r2SCAN predicts that BiSbSe3 (R3m, no. 160) (under an applied pressure of 2 GPa) has an average volume per atom of 25.9 Å³/atom.

PBEsol predicts that Ta2InSnS4 (P-6m2, no. 187) (+0.75% [0001] uniaxial strain) has an average volume per atom of 20.5 Å³/atom.